Simulation summary

According to rev-vdW-DF2, CH3O adsorbed at Ru(10-15) with 2.4 nm⁻² of pre-adsorbed Me-amd (1.69 nm² cell, Me-amd: N,N'-dimethylacetamidinate) (remark: this method missed its lab check on clean surfaces; the clean surface's cell may differ in width) has an E_ads − E_ads(clean surface), positive if weaker of 0.55 eV.
At the RPBE//rev-vdW-DF2 level, MoO2(acetylacetonate)2 adsorbed on Mo(321) with an B precoverage of 16.2 nm⁻² (1.67 nm² cell, acac: acetylacetonate) (remark: the same calculation in rev-vdW-DF2 missed its lab check on clean surfaces; an adsorbed state may be short-lived; the clean surface was searched harder than the layer; it binds differently on the clean surface) shows an E_ads − E_ads(clean surface), positive if weaker of 2.26 eV.
According to r2SCAN+rVV10//rev-vdW-DF2, Rh(C2H4)2(acac) on Rh(211) with 4.5 Si atoms nm⁻² preadsorbed (1.78 nm² cell, acac: acetylacetonate) (remark: the same calculation in rev-vdW-DF2 missed its lab check on clean surfaces; the slab's lower magnetic state isn't used; it binds differently on the clean surface) has an E_ads − E_ads(clean surface), positive if weaker of -0.39 eV.